{"compound": "BaIr2Ga2", "space_group": "I4/mmm", "method": "r2SCAN meta-GGA", "main component Vzz of the EFG tensor at Ir [×10²¹ V/m²]": 24.8, "η of the EFG at Ir": 0.00}
{"compound": "ScTi3Ir4", "space_group": "P4/mmm, no. 123", "method": "r2SCAN meta-GGA", "main component Vzz of the EFG tensor at Ir [×10²¹ V/m²]": 6.11, "η of the EFG at Ir": 0.78}
{"compound": "K2NaNiF6", "space_group": "I4/mmm, no. 139", "method": "r²SCAN+U", "main component Vzz of the EFG tensor at K [×10²¹ V/m²]": 0.65, "magnitude of the K quadrupole coupling constant [MHz]": 0.941, "highest pure quadrupole resonance frequency of potassium [MHz]": 0.471, "main component Vzz of the EFG tensor at Na [×10²¹ V/m²]": -0.73}
{"compound": "Ba2Ir2Ga", "space_group": "C2/c, no. 15", "method": "r2SCAN meta-GGA", "main component Vzz of the EFG tensor at Ir [×10²¹ V/m²]": -23.3, "η of the EFG at Ir": 0.54}
{"compound": "Mn5Ir", "space_group": "Amm2, no. 38", "method": "r2SCAN meta-GGA", "main component Vzz of the EFG tensor at Ir [×10²¹ V/m²]": 11.3, "η of the EFG at Ir": 0.02, "magnitude of the Ir quadrupole coupling constant [MHz]": 224, "highest pure quadrupole resonance frequency of iridium [MHz]": 112}
{"compound": "Nb3Fe8Ir", "space_group": "P3m1, no. 156", "method": "r2SCAN meta-GGA", "main component Vzz of the EFG tensor at Ir [×10²¹ V/m²]": -1.71, "η of the EFG at Ir": 0.00, "magnitude of the Ir quadrupole coupling constant [MHz]": 33.7, "highest pure quadrupole resonance frequency of iridium [MHz]": 16.9}
{"compound": "Ir4Zn2InSn", "space_group": "P4/mmm, no. 123", "method": "r2SCAN meta-GGA", "main component Vzz of the EFG tensor at Ir [×10²¹ V/m²]": -2.10, "η of the EFG at Ir": 0.77, "magnitude of the Ir quadrupole coupling constant [MHz]": 41.4, "highest pure quadrupole resonance frequency of iridium [MHz]": 22.7}
{"compound": "SrPtAuIn", "space_group": "R3m, no. 160", "method": "r2SCAN meta-GGA", "main component Vzz of the EFG tensor at Au [×10²¹ V/m²]": 25.6, "η of the EFG at Au": 0.00, "magnitude of the Au quadrupole coupling constant [MHz]": 338, "highest pure quadrupole resonance frequency of gold [MHz]": 169}
{"compound": "LiAcIr2Ga2", "space_group": "P-3m1, no. 164", "method": "r2SCAN meta-GGA", "main component Vzz of the EFG tensor at Ir [×10²¹ V/m²]": 8.77, "η of the EFG at Ir": 0.00, "magnitude of the Ir quadrupole coupling constant [MHz]": 173}
{"compound": "YAu2Ga", "space_group": "R-3m, no. 166", "method": "r2SCAN meta-GGA", "main component Vzz of the EFG tensor at Au [×10²¹ V/m²]": 12.5, "η of the EFG at Au": 0.00, "magnitude of the Au quadrupole coupling constant [MHz]": 165, "highest pure quadrupole resonance frequency of gold [MHz]": 82.7}
{"compound": "Y3AuS6", "space_group": "P-1, no. 2", "method": "r2SCAN meta-GGA", "main component Vzz of the EFG tensor at Au [×10²¹ V/m²]": 17.9, "η of the EFG at Au": 0.18, "magnitude of the Au quadrupole coupling constant [MHz]": 236, "highest pure quadrupole resonance frequency of gold [MHz]": 119}
{"compound": "La9YMg2", "space_group": "P4/mmm", "method": "r2SCAN meta-GGA", "main component Vzz of the EFG tensor at Y [×10²¹ V/m²]": 0.60, "η of the EFG at Y": 0.00, "main component Vzz of the EFG tensor at Mg [×10²¹ V/m²]": 0.20, "magnitude of the Mg quadrupole coupling constant [MHz]": 0.948, "highest pure quadrupole resonance frequency of magnesium [MHz]": 0.284}
{"compound": "BaAu2GeSeS3", "space_group": "P1, no. 1", "method": "r²SCAN+rVV10", "main component Vzz of the EFG tensor at Ge [×10²¹ V/m²]": 0.73}
{"compound": "Pd3AuBi", "space_group": "P21/m, no. 11", "method": "r2SCAN meta-GGA", "main component Vzz of the EFG tensor at Au [×10²¹ V/m²]": 7.54, "η of the EFG at Au": 0.99, "magnitude of the Au quadrupole coupling constant [MHz]": 99.8, "highest pure quadrupole resonance frequency of gold [MHz]": 57.5}
{"compound": "NbIrSi", "space_group": "Pnma, no. 62", "method": "r2SCAN meta-GGA", "main component Vzz of the EFG tensor at Ir [×10²¹ V/m²]": 4.49, "η of the EFG at Ir": 0.91}
{"compound": "Y3MgIr2", "space_group": "P4/mmm, no. 123", "method": "r2SCAN meta-GGA", "main component Vzz of the EFG tensor at Ir [×10²¹ V/m²]": -5.07, "η of the EFG at Ir": 0.00}
{"compound": "C5H3Br2Cl2HgN", "space_group": "P21/c, no. 14", "method": "r²SCAN+rVV10", "main component Vzz of the EFG tensor at Hg [×10²¹ V/m²]": -39.6, "η of the EFG at Hg": 0.45, "magnitude of the Hg quadrupole coupling constant [MHz]": 370, "highest pure quadrupole resonance frequency of mercury [MHz]": 191}
{"compound": "Ca6Zn2N", "space_group": "P21/c", "method": "r2SCAN meta-GGA", "main component Vzz of the EFG tensor at Zn [×10²¹ V/m²]": -0.84, "η of the EFG at Zn": 0.91, "magnitude of the Zn quadrupole coupling constant [MHz]": 2.47, "highest pure quadrupole resonance frequency of zinc [MHz]": 0.662, "main component Vzz of the EFG tensor at N [×10²¹ V/m²]": -0.30, "η of the EFG at N": 0.41}
{"compound": "Zr6MoAu", "space_group": "I4/mmm", "method": "r2SCAN meta-GGA", "main component Vzz of the EFG tensor at Au [×10²¹ V/m²]": 0.87, "η of the EFG at Au": 0.00}
{"compound": "FeNi2Au", "space_group": "I4/mmm, no. 139", "method": "r2SCAN meta-GGA", "main component Vzz of the EFG tensor at Au [×10²¹ V/m²]": -3.82, "η of the EFG at Au": 0.00, "magnitude of the Au quadrupole coupling constant [MHz]": 50.5, "highest pure quadrupole resonance frequency of gold [MHz]": 25.3}
{"compound": "TaV2Au2", "space_group": "I4/mmm, no. 139", "method": "r2SCAN meta-GGA", "main component Vzz of the EFG tensor at Au [×10²¹ V/m²]": -11.0, "η of the EFG at Au": 0.06, "magnitude of the Au quadrupole coupling constant [MHz]": 145, "highest pure quadrupole resonance frequency of gold [MHz]": 72.8}
{"compound": "Co3Ir2Pt2", "space_group": "C2/m", "method": "r2SCAN meta-GGA", "main component Vzz of the EFG tensor at Ir [×10²¹ V/m²]": 2.85, "η of the EFG at Ir": 0.91, "magnitude of the Ir quadrupole coupling constant [MHz]": 56.1, "highest pure quadrupole resonance frequency of iridium [MHz]": 31.7, "main component Vzz of the EFG tensor at Pt [×10²¹ V/m²]": 6.28, "η of the EFG at Pt": 0.39}
{"compound": "TaIr3", "space_group": "P63/mmc", "method": "r2SCAN meta-GGA", "main component Vzz of the EFG tensor at Ir [×10²¹ V/m²]": -11.8, "η of the EFG at Ir": 0.48}
{"compound": "Zr2IrGe", "space_group": "P21/m, no. 11", "method": "r2SCAN meta-GGA", "main component Vzz of the EFG tensor at Ir [×10²¹ V/m²]": 9.18, "η of the EFG at Ir": 0.30, "magnitude of the Ir quadrupole coupling constant [MHz]": 181, "highest pure quadrupole resonance frequency of iridium [MHz]": 91.9}